First-principles data

| formula | symmetry | system | method | remark | surface energy [J/m2] |
|---|---|---|---|---|---|
| Ba4In2S5Te2(100) | P4/mbm, tetragonal | 12.7 Å thick | PET-OMat-S (machine-learned potential) | - | 0.35 |
| PtAuSn2(11-20) | P-3m1, trigonal | 6.4 Å thick | DFT (PBE) | - | 0.76 |
| SrCu2Ga(11-20) | R-3m, rhombohedral | 6.3 Å thick | DFT (PBEsol) | - | 1.06 |
| TiNbRu2(110) | P4/mmm, tetragonal | 6.5 Å thick | DFT (PBEsol) | - | 2.57 |
| TiVO4(100) | Cmmm, orthorhombic | 12.9 Å thick | DFT (PBE) | doubtful: it includes the strain energy of another functional's geometry | 0.21 |
| Cd2HgS2Te(11-20) | P3m1, trigonal | 6.4 Å thick | DFT (PBEsol) | - | 0.29 |
| rutile-type calcium bromide(001) | - | 4.4 Å thick | MACE-MPA-0 (machine-learned potential) | - | 0.19 |
| FeSi-type RuSi | P213 | (001) surface, 4.7 Å film | DFT (LDA) | - | 2.42 |